Computed values

Crystal	Case	Method	Remark	Lowest segregation energy, referenced to an interstitial site in bulk Si (negative values favour segregation) [eV]
interstitial Cu at the Σ19 (331)[1-10] symmetric tilt grain boundary in diamond-cubic Si	charge +1, one solute atom per 0.97 nm²	DFT-PBEsol	not checked against measurements; no finite-size charge correction	-0.15